First-principles data

DFT (r2SCAN) gives the (001) facet of CaCuP2 in Cmcm, orthorhombic (12.8 Å thin film) (remark: doubtful: the cells may differ in a second way, such as a distortion that only some of them made, so their differences needn't come from the stated change) a WF of 4.0 eV. optB86b-vdW gives the (001) facet of Ag2Ba2Ca3 in C2/m, monoclinic (8.8 Å thin film) a WF of 2.9 eV. DFT (PBEsol) predicts that the (10-10) facet of Pt2Si3 in P63/mmc, hexagonal (10.1 Å thin film) has a WF of 4.9 eV. DFT (r2SCAN) predicts that the (110) facet of In4Sc5Zr in P4/mmm, tetragonal (7.0 Å thin film) has a WF of 3.9 eV. DFT (LDA) predicts that the (010) facet of CuNi3SbSn2 in Cm, monoclinic (9.9 Å thin film) has a WF of 4.8 eV. r²SCAN+SOC predicts that the (10-10) facet of Ge2LaMgPd2 in P-3m1, trigonal (11.2 Å thin film) has a WF of 4.4 eV. DFT (r2SCAN) gives a nanosheet of manganese thiogallate (MnGa2S4) in R3m, rhombohedral (1-layer) (remark: doubtful) a WF of 6.0 eV. DFT (LDA) gives the (010) facet of Cu2SiTe3 in Cc, monoclinic (12.5 Å thin film) (remark: doubtful) a WF of 5.0 eV. hybrid DFT (HSE06) gives the (100) surface of HfCoGe2 in P4/nmm (11.3 Å film) a WF of 4.3 eV. DFT (r2SCAN) gives the (110) surface of MgSc3Pd2 in P4/mmm (4.7 Å film) a WF of 3.5 eV. DFT (PBEsol) predicts that the (010) surface of Ba2SrPd in Immm (6.1 Å film) has a WF of 2.3 eV. SCAN+rVV10 predicts that the (100) facet of CoGaPtTi in I-4m2, tetragonal (7.7 Å thin film) has a WF of 4.4 eV. HSE12s gives the (110) facet of Ag8MgSn2 in C2/m, monoclinic (11.8 Å thin film) a WF of 4.2 eV. DFT (LDA) predicts that a (001) film of Pd2Al (about 15 Å thick) has a WF of 5.2 eV. WC gives a (10-11) thin film of As2LaZn2 (approximately 10 Å thick, indexed in the ordered unit cell, with Ga on the outermost Zn sites) a WF of 3.5 eV. MS0 gives the (11-20) surface of RhAl3 in P63/mmc (8.5 Å film) a WF of 4.5 eV. HSE06+D3(BJ) gives a nanosheet of AsHf2SiTe2 in P-4m2, tetragonal (1-layer) a WF of 4.5 eV. HISS gives the (110) facet of NiSc3Zn2 in P4/mmm, tetragonal (6.8 Å thin film) a WF of 3.8 eV. r²SCAN+rVV10 gives the (11-20) surface of θ-TaN in P-6m2 (8.8 Å film) a WF of 4.7 eV. When TaN (phase not stated) is measured, the work function is 4.3 eV (film, approximate, gate metal). DFT (r2SCAN) gives the (100) surface of HfNbSn in I4/mmm (4.0 Å film) a WF of 4.1 eV. HISS predicts that the (100) surface of Ni4Zn3Ge in I4/mmm (3.8 Å film) (remark: doubtful) has a WF of 4.4 eV. MGGAC gives the (110) facet of AuNbRh in I4mm, tetragonal (7.1 Å thin film) a WF of 4.8 eV. hybrid DFT (HSE06) predicts that a scandium atom occupying a molybdenum lattice site (site 4 of 5) in a sheet of Mo5Se8Te2 (with 10% scandium) (remark: doubtful) has a WF of 5.3 eV. r²SCAN+rVV10 gives the (110) facet of Nb5S2 in I4/mmm, tetragonal (4.7 Å thin film) a WF of 4.0 eV.